[HSE] wurtzite AlN (space group P63mc), Li on Al's site next to interstitial H, charge 0, spin 1/2, about Cs symmetry, nucleus: N with 3 Al at 1.82 to 1.85 Å and 1 Li at 1.89 Å, 3.41 Å from the atom with the most spin, mean of 2 alike: principal ¹⁴N hyperfine value (smallest in size) = -0.03 MHz, principal ¹⁴N hyperfine value (middle in size) = -0.07 MHz, principal ¹⁴N hyperfine value (largest in size) = 4.04 MHz, core-polarization part of the isotropic ¹⁴N hyperfine coupling = -1.26 MHz
[optB88-vdW//rev-vdW-DF2] reaction Ir(MeCp)(cod)* → Ir(cod)* + (MeCp)* on Ir(100), cod: 1,5-cyclooctadiene (remark: this method puts whole depositions too far uphill): reaction energy (each species adsorbed separately) = -4.00 eV
[r2SCAN + Kubo-Greenwood on PBEsol geometries] tantalum (space group Im3̄m), randomly distributed substitutional Cu on Ta sites, mean over directions with stationary atoms, 3.0 defects for every 100 sites of the host lattice: residual resistivity = 13.5 μΩ cm, residual resistivity per defect concentration = 4.5 μΩ cm per % of sites
[r2SCAN+rVV10] wurtzite-phase Al₀.₈₆B₀.₁₄N(0001) layer between two tantalum (111) contacts held at the same potential, 8 cation planes thick, ordered alloy with zigzag chains of the minority cation, bcc Ta strained to the film, single domain (remark: the same calculation in HSE06 missed its lab check; an electrode reconstructed; an interface reacted): electron barrier (interface that the polarization points away from) = 2.29 eV, electron barrier (interface that the polarization points toward) = 1.92 eV, hole barrier (interface that the polarization points away from) = 2.80 eV, hole barrier (interface that the polarization points toward) = 3.17 eV
[ωB97M-V//ωB97X-D3(BJ)] gaseous Cr(OAc)3, name: tris(acetato)chromium: Cr 3d share of the extra electron's orbital in the relaxed anion = 73 %, O 2p share of the extra electron's orbital in the relaxed anion = 19 %, root-mean-square radius of the extra electron's orbital in the relaxed anion = 1.4 Å
[r2SCAN+rVV10] amorphous phase of Al₃O₃N, reaction Al-O + NH3 → Al-NH2 + H-O of one molecule with one Al-O bond, at one 1.86 Å bond picked as typical, with the attacked Al bonded to 5 O and 1 N, and the leaving O to 3 Al at angles of 129° and 140° to the bond, at the transition state (remark: a learned potential made the glass; other bonds change too): Bader charge of the attacked Al = 2.46 e, Bader charge of the leaving O = -1.60 e, Bader charge of the molecule's N = -1.58 e, Bader charge of the transferred H = 0.54 e
[r2SCAN ΔSCF] CuAu-type GaInAs₂, complex formed by carbon on the arsenic site and tellurium on the arsenic site, In and Ga in alternate (001) planes (the real alloy is mostly random), charge 0, atom: Ga with 1 C at 2.00 Å, 2 As at 2.51 Å and 1 Te at 2.85 Å, 2.0 Å from the defect (remark: such values missed their lab check, which had only other elements; one k-point can split like atoms by about 0.3 eV): core-level Ga 2p binding-energy shift (relative to the perfect crystal) = 0.08 eV, initial-state part of the Ga 2p shift (relative to the perfect crystal) = 0.02 eV, final-state (screening) part of the Ga 2p shift (relative to the perfect crystal) = 0.06 eV
[G0W0@ωB97X-D3(BJ)//ωB97X-D3(BJ)] gaseous Ir(chd), name: (1,3-cyclohexadiene)iridium (remark: not checked against measurements): binding energy of occupied level 1 (counted from the highest, with levels of like energy grouped) = 6.1 eV, binding energy of occupied level 2 (counted from the highest, with levels of like energy grouped) = 7.4 eV, binding energy of occupied level 3 (counted from the highest, with levels of like energy grouped) = 7.6 eV, binding energy of occupied level 4 (counted from the highest, with levels of like energy grouped) = 7.9 eV, binding energy of occupied level 5 (counted from the highest, with levels of like energy grouped) = 8.1 eV, binding energy of occupied level 6 (counted from the highest, with levels of like energy grouped) = 8.4 eV
[harmonic transition-state theory on r2SCAN+rVV10//rev-vdW-DF2] the reaction HI* → H* + I* on Ru(0001) precovered with 2.9 CH2CHCH2 per nm², 1.02 nm² cell (remark: the same calculation in rev-vdW-DF2 missed its lab check on clean surfaces' barriers; any barrier to entering the layer is left out): log10 of the reaction probability per collision from the gas (300 °C, if the layer doesn't block it) = 0.0
[DLPNO-CCSD(T)/CBS//B3LYP-D4 plus ωB97M-V/SMD solvation] reaction between H₂O and Al(OH)₂(NHAlF(OH)(H₂O))(H₂O) in water yielding Al(OH)₂(NH₂)(H₂O) and AlF(OH)₂(H₂O), 1 mol dm⁻³ in pure water, undissociated forms, no explicit solvent (remark: checked against only a few measurements): Gibbs energy of reaction at 25 °C = -35.3 kJ/mol
[transition-state theory with Eckart tunneling on PBE0-D3(BJ)//ωB97X-D3(BJ)] gas-phase protolysis SiH(N(CH3)2)3 + HCOOH → Si(N(CH3)2)3(OCHO) + H2 (remark: the same calculation in ωB97M-V missed its lab check on rates): log10 of the rate constant in cm³ molecule⁻¹ s⁻¹ (100 °C, high-pressure limit) = -30.1, log10 of the rate constant in cm³ molecule⁻¹ s⁻¹ (200 °C, high-pressure limit) = -27.0, log10 of the rate constant in cm³ molecule⁻¹ s⁻¹ (300 °C, high-pressure limit) = -25.0, log10 of the rate constant in cm³ molecule⁻¹ s⁻¹ (400 °C, high-pressure limit) = -23.6
[binary-encounter-Bethe (BEB) theory on G0W0 levels//ωB97X-D3(BJ)] gaseous Hf(SiH3)(OMe)3, name: trimethoxo(silyl)hafnium (remark: not checked against measurements): total electron-impact ionization cross section at 70 eV = 24.1 Å², total electron-impact ionization cross section at 100 eV = 23.4 Å², total electron-impact ionization cross section at 200 eV = 18.7 Å², total electron-impact ionization cross section at 500 eV = 11.0 Å², total electron-impact ionization cross section at 1000 eV = 6.71 Å²
[RPBE-D3(0) on r2SCAN+rVV10 geometries] one C atom on free-standing monolayer h-BN with a four-atom hole (one N and its three neighbours) (remark: barely checked against measurements): binding energy (at its deepest site, against the free atom, positive if bound) = 9.28 eV, energy relative to an adatom on the pristine sheet (at its deepest site) = -8.25 eV
[r²SCAN] clean Al(111) surface after addition of 21.8 O/nm², recoil ejection of AlO from the surface, outward-normal kick to the whole AlO group incl. shared ligands, 4 Al-Al, 3 Al-O and 2 O-Al bonds to the surface, Al 0.66 Å below the highest atom, 0.83 nm² cell, 0 K (remark: this method missed its lab check on differences between elements' cohesive energies): frozen-atom removal energy (to take neutral AlO far away with every atom frozen) = 13.48 eV
[r2SCAN with semicore states] amorphous Ga-Zn oxide (Ga:Zn = 5:1), Zn atom (bonded to 4 O at 1.92 to 2.00 Å), defect-free, quenched sample 5 (remark: such values missed their lab check; a learned potential made the glass; the sign means little, as η is near 1): quadrupole coupling C_Q of ⁶⁷Zn = -14.1 MHz
[HSE06 on r2SCAN geometries] amorphous In-Ga-Zn oxide (In:Ga:Zn = 3:1:2), In atom (bonded to 6 O; 2.37 Å from the defect) at interstitial H (charge +1; as a hydroxyl; nearest metals In at 2.4 Å, In at 2.4 Å, Ga at 2.4 Å, Zn at 2.6 Å and Zn at 3.2 Å) (remark: such values missed their lab check, which had only other elements; a learned potential made the glass): quadrupole coupling C_Q of ¹¹⁵In = 176 MHz